Computed values

1. clean (110) surface of tungsten, MoO2Cl2 adsorbed on a full inhibitor layer of aniline (bound by aniline → C6H6N* + ½ H2; 2.0 per nm²), surface cell area 1.48 nm²: transition-state theory on optB88-vdW//r2SCAN+rVV10 (remark: not checked against measurements; with estimated vibrations) Arrhenius E_a for molecular desorption at 400 °C 3.93 eV, log10 of the molecular desorption rate constant in s⁻¹ at 250 °C -19.9, log10 of the molecular desorption rate constant in s⁻¹ at 400 °C -11.4, log10 of the molecular desorption rate constant in s⁻¹ at 550 °C -6.1
2. gaseous Si(OH)2(OMe)⁺, singlet, cation of: dihydroxo(methoxo)silicon: ωB97X-D3(BJ) E_ZPE 1.980 eV
3. amorphous In-Ga-Zn-O (In:Ga:Zn = 2:1:3), In atom (neighbours O at 2.10, 2.12, 2.16, 2.26 and 2.31 Å; nearest metal Ga at 3.10 Å; 2.56 Å from the defect) at interstitial H (charge +1; as a hydroxyl; nearest metals Ga at 2.4 Å, In at 2.6 Å, In at 2.7 Å, In at 2.8 Å and In at 3.1 Å): LAK on r2SCAN geometries (remark: such values missed their lab check, which had only other elements; a learned potential made the glass) quadrupole coupling constant C_Q of ¹¹⁵In 288 MHz, η (EFG) 0.72
4. NbSe3 [P21/m], r2SCAN structure, axes b < a < c: HSE06 + Boltzmann transport with a constant mean free path (remark: not checked against measurements; without dispersion, so weakly bound layers or chains may lie too far apart) orbital contribution to the transverse MR ratio (3-axis avg., B·λ = 100 T·nm) 2.9 %, orbital contribution to the transverse MR ratio (3-axis avg., B·λ = 1000 T·nm) 170 %, orbital Δρ/ρ (B ∥ I, three-axis average, Bℓ = 100 T nm) 0.98 %, orbital Δρ/ρ (B ∥ I, three-axis average, Bℓ = 1000 T nm) 26 %
5. 4H-silicon carbide, C–H defect pair (C_Si–H_i), 4H polytype, charge 0, spin 1/2, on the hexagonal site of Si, about Cs symmetry, nucleus: Si with 4 C at 1.88 to 1.90 Å, 2.62 Å from the atom with the most spin, mean of 2 alike: PBEsol on HSE06 geometries (remark: the isotropic part lacks core polarization) Fermi-contact hyperfine coupling a for silicon-29 -59.3 MHz, axial spin-dipolar term b of the ²⁹Si A-tensor (A∥ = a_iso + 2b) -3.13 MHz
6. pyridine adsorbed on amorphous Si3N4 with 4.3 NH2 and 4.3 NH per nm², non-dissociative adsorption, θ = 0.86 nm⁻²: r2SCAN+rVV10 (remark: not checked against measurements; one small patch, and a learned potential made the glass; the surface is metastable, as it has a lower form) E_slab+ads − E_slab − E_ads,free -0.73 eV
7. ClF3 on the clean rutile SnO2(110) surface, non-dissociative adsorption, θ = 0.78 nm⁻²: ωB97M-V//r2SCAN+rVV10 (remark: not checked against measurements; depends on the slab's thickness; at best metastable, as a reacted form is lower in r2SCAN+rVV10) E_slab+ads − E_slab − E_ads,free -1.18 eV
8. gas-phase dissociation BCl2(StBu)⁻ → BCl(StBu)⁻ + Cl: ωB97M-V//ωB97X-D3(BJ) (remark: not checked against measurements) dissociation energy at 0 K 4.11 eV
9. dissociation of adsorbed MoO2Br2 into MoOBr2* and O* on Si-terminated t-MoSi2(112) (tetragonal): r2SCAN+rVV10//rev-vdW-DF2 (remark: this method puts whole depositions too far uphill) ΔE_r (each adsorbed species calculated separately) -0.82 eV
10. gas-phase reaction Hf(CH3)2Cp2 + cyclo[CH2SiH2CH2SiH2] → Hf(CH2SiH2CH2SiH2CH3)(CH3)Cp2, second reactant: a molecular model of a carbosilane ring of two Si; surface modeled: a low-k organosilicate: PW6B95-D3(BJ)//ωB97X-D3(BJ) (remark: not checked against measurements) molar reaction enthalpy Δ_rH at T = 298 K -106.2 kJ/mol
11. pre-reaction complex of the gas-phase ligand exchange TaBr5 + AlI3 → TaBr4I + AlBrI2, S = 0: r2SCAN-D4//ωB97X-D3(BJ) (remark: not checked against measurements) relative enthalpy at 298 K (vs. separated reactants) -39.0 kJ/mol
12. gas-phase abstraction Al(CH3CH(CH3)O)(CH3)2 + OH → Al(CH3CH(CH2)O)(CH3)2 + H2O: transition-state theory with Eckart tunneling on ωB97M-V//ωB97X-D3(BJ) (remark: in ωB97M-V at 300 °C it's limited by collisions, so only an upper bound; overstated, as the saddle lies below the reactants; the pair may be trapped as a complex) log10 of the reaction efficiency k/k_coll at 100 °C in the high-pressure limit 0.0, log10 of the reaction efficiency k/k_coll at 200 °C in the high-pressure limit 0.0, log10 of the reaction efficiency k/k_coll at 300 °C in the high-pressure limit -0.1, log10 of the reaction efficiency k/k_coll at 400 °C in the high-pressure limit -0.3
13. gaseous Ru(NH2NH)F4: ωB97M-V//ωB97X-D3(BJ) (remark: spin-contaminated) ground-state spin multiplicity 2
14. wurtzite ZnO alloyed with Be at 33.3% of the cation sites, σ = 0, Zn32Be16O48 SQS (one configuration), homogeneous P reversal, wurtzite → h-BN-like → inverted wurtzite: r2SCAN+rVV10 (remark: not checked against measurements) energy barrier to polarisation reversal, ΔE_b 208.6 meV per formula unit, energy difference between the reversed and initial states at fixed dopant positions -0.3 meV per formula unit, spontaneous polarization P_s (half the switched charge along c) 95.7 μC cm⁻²
15. (101) surface of α-cristobalite SiO2 with a single-silanol density of 4.9 nm⁻², etch step (*O)3SiCl + HF(g) → (*O)2SiClF + *OH (HF breaking the Si-O back bond), cell area 1.63 nm²: transition-state theory on r2SCAN+rVV10 (remark: this method missed its lab check on barriers) log10(r/s⁻¹) for barrier crossing per vacant site from the gas at 1 Torr and 250 °C -6.4, log10(r/s⁻¹) for barrier crossing per vacant site from the gas at 1 Torr and 600 °C -2.8, decadic logarithm of the barrier-crossing rate constant in s⁻¹ from the adsorbed state at 25 °C -13.3, decadic logarithm of the barrier-crossing rate constant in s⁻¹ from the adsorbed state at 250 °C -2.3, decadic logarithm of the barrier-crossing rate constant in s⁻¹ from the adsorbed state at 600 °C 3.5
16. O-precovered Ru(0001) (θ = 0.25 ML, hcp hollows, 2×2 structure), reaction SiMe3(NMe2) → SiMe3* + NMe2* (SiMe3(NMe2) = (dimethylamino)trimethylsilane), surface cell area 1.01 nm²: r2SCAN+rVV10 (remark: not checked against measurements) ΔE, separated reactants → adsorbed products, annealed surface -2.13 eV
17. MnBr(CO)4⁺ + CO + 2e⁻ channel in electron ionization of gas-phase MnBr(CO)5: PBE0-D3(BJ)//ωB97X-D3(BJ) (remark: not checked against measurements) thermochemical threshold at 0 K 9.18 eV
18. free-standing monolayer 1H-MoS2 with a 21.8°, S-S-bonded 5-7 tilt boundary and one adsorbed Cr atom: RPBE on r2SCAN+rVV10 geometries (remark: the same calculation in r2SCAN+rVV10 missed its lab check) adsorption energy at the most stable site, relative to the isolated atom (positive = bound) 4.03 eV, energy at the penetration transition state, referenced to the free atom -2.66 eV, lowest-energy-site energy with respect to an adatom on the pristine monolayer -3.20 eV, transition-state energy of through-layer migration, adatom on the pristine layer as reference -1.83 eV
19. the gas-phase reaction Ge(NMe2)4 + NH3 → Ge(NH2)(NMe2)3 + HNMe2: ωB97M(2)//PBE0-D3(BJ) (remark: not checked against measurements) ΔH(298 K) of reaction 5.1 kJ/mol
20. zinc-blende InAs [F-43m], La on In's site: DD-RSH-CAM (remark: this charge state isn't settled) d_NN(La–As) at q = +1 2.87 angstrom, La off-site displacement, q = +1 0.90 angstrom, d_NN(La–As) at q = 0 2.83 angstrom, La off-site displacement, q = 0 0.36 angstrom
21. loss of one H atom from adsorbed CH2C to the Al/Sc-terminated Al3Sc(111) surface, leaving CHC* and H*: RPBE//rev-vdW-DF2 activation barrier relative to the adsorbed reactant 1.13 eV
22. amorphous In-Ga-Zn oxide (In:Ga:Zn = 5:1:3), O atom (neighbours Zn at 2.02 Å (which has 5 O), In at 2.15 Å (6 O), In at 2.22 Å (6 O), In at 2.22 Å (6 O); 2.43 Å from the defect) at interstitial H (charge 0; as H on metal; nearest metals Zn at 1.7 Å, In at 2.7 Å, In at 2.9 Å, Zn at 2.9 Å and In at 3.5 Å): HSE06 on r2SCAN geometries (remark: a learned potential made the glass; the structure isn't a minimum in HSE06; this form is never the stable one in HSE06) Fermi contact coupling A_iso of ¹⁷O -42.9 MHz, ¹⁷O HFC tensor principal value of least magnitude -24.0 MHz, oxygen-17 principal hyperfine parameter A of intermediate magnitude -24.3 MHz, ¹⁷O HFC tensor principal value of greatest magnitude -80.3 MHz
23. amorphous TiO2 film surface with an areal OH density of 4.1/nm², MoO2Cl2 adsorbed on a full inhibitor layer of butylphosphonic acid (bound by BuPO3H2 + OH* → PC4H10O3* + H2O; 3.4 per nm²), less one molecule per cell,, surface cell area 1.46 nm²: r2SCAN+rVV10 (remark: one patch of a glass that a learned potential made; the reference layer relaxed to a lower form) minimum interatomic distance between O of the adsorbed molecule and H of the inhibitor layer 1.68 angstrom, minimum interatomic distance between Mo of the adsorbed molecule and O of the inhibitor layer 2.08 angstrom, z(Mo, precursor) − z(top heavy atom, undisturbed layer) 1.4 angstrom, Bader charge of the adsorbate -0.13 e
24. gas-phase DEA reaction SiOCl + e⁻ → SiCl + O⁻: CCSD(T)//ωB97X-D3(BJ) (remark: not checked against measurements) thermochemical threshold at 0 K 4.17 eV